Simulation summary

## C15 TaV$_{2}$, Ta-site Mg (Mg$_\text{Ta}$), 1-in-8 replacement
SevenNet-l3i5 (machine-learned potential) results
substitutional energy: 1.60 eV